DFT results

Q: What does SevenNet-0 (machine-learned potential) give for the Au-Cu-In-Sn compound Au₂Cu₂In₃Sn (#25) ((001)-plane biaxial strain: -0.5%)?
A: The E_strained − E_unstrained is 0.136 meV per atom and the average of the two in-plane principal stresses (tension taken as positive) is -0.220 GPa.

Task: estimate the rev-vdW-DF2 result for anatase hafnium dioxide.
Answer: electron band mass 0.60 m0

Task: estimate the LDA result for B1 indium(III) nitride.
Answer: Voigt–Reuss–Hill shear modulus 109.4 GPa, VRH Young's modulus 274.2 GPa, elastic stiffness coefficient c11 304.3 GPa, elastic stiffness coefficient c12 125.3 GPa, elastic stiffness coefficient c44 125.1 GPa and Poisson's ratio from the Hill-averaged bulk and shear moduli 0.253

Q: What does MACE-MPA-0 (machine-learned potential) give for Y2PbSnO6 (R-3) (remark: without LO-TO splitting)?
A: The highest optical phonon frequency at Γ is 595 1/cm.